DFT results

r²SCAN+rVV10 predicts that ordered K$_{1.5}$Li$_{0.5}$Ti$_{2}$O$_{5}$ (#63) has a heat of formation of -2.98 eV/atom.
DFT-r2SCAN predicts that HfTiIr$_{6}$B (#129) has a computed band gap of 0.00 eV.
r²SCAN+U gives RbCrF$_{4}$ (#15) a computed smallest valence-to-conduction band separation at the same k-point of 3.24 eV.
the learned potential PET-MAD (on structures that it relaxed and DFT didn't) gives NaAg$_{4}$GaO$_{4}$ (#20) (ion: Ag, by: vacancy) an Ag vacancy migration barrier from a machine-learned potential of 0.49 eV and an E$_{m}$(V_Ag) for 3D percolation (MLIP) of 0.52 eV.
r²SCAN+U gives CaFe2O4 (P-1) a total magnetic moment per atom of 0.00 μ_B/atom.
HSE06+D3 gives BaS4SeTh2 (I4/mcm) a computed band gap of 1.50 eV.
r²SCAN0 gives ordered Na$_{0.5}$Li$_{0.5}$BaF$_{3}$ (#225) a heat of formation of -3.78 eV/atom.
DFT-HSE06 gives LiCuO$_{2}$ (#166) a computed band gap of 2.43 eV.
DFT-r2SCAN gives Lu$_{2}$Mn$_{3}$Fe (#166) a total magnetic moment per atom of 0.00 μ_B/atom.
DFT-r2SCAN gives CsNdNb2O7 (P4/mmm) a heat of formation of -3.07 eV/atom.
DFT-r2SCAN predicts that ZrMnSi (#189) has a density ρ of 5.92 g/cm3, an energy relative to competing phases of 10 meV/atom, an atomisation energy per atom of 5.29 eV/atom and a DOS at E$_{F}$ of 0.40 per eV per atom.
DFT-HSE06 gives AgAs2CsO6 (P1) a computed band gap of 3.40 eV.
DFT-HSE06 predicts that copper gallium selenide (CuGaSe$_{2}$) (#21) has a heat of formation of -0.63 eV/atom. When CuGaSe2 (I-42d) is measured, the formation enthalpy is -316.6 kJ/mol, or -0.8203 eV/atom.
DFT-r2SCAN gives bismuth(III) oxide (Bi$_{2}$O$_{3}$) (#164) a density ρ of 10.10 g/cm3, an energy relative to competing phases of 103 meV/atom and an atomisation energy per atom of 3.80 eV/atom. In the lab, Bi2O3 (P21/c) shows a cohesive energy of 3.61 eV per atom (heats of formation). In the lab, Bi2O3 (α (bismite), P21/c) shows a density of 9.371 g/cm³ (X-ray).
HSE06+D3 predicts that Ag(IO3)2 (P21/c) has a total magnetic moment per atom of 0.00 μ_B/atom.
DFT-r2SCAN predicts that Eu$_{2}$Y$_{3}$P$_{4}$ (#166) has a heat of formation of -1.59 eV/atom.